Q: What does rev-vdW-DF2 give for ordered W0.5Mo0.5Te2 (space group P-6m2, no. 187)?
A: The volume is 25.4 Å³ per atom.

Task: estimate the r2SCAN result for CaBi2Pb (space group P4/mmm, no. 123) (+1% [100] uniaxial strain).
Answer: volume 30.8 Å³ per atom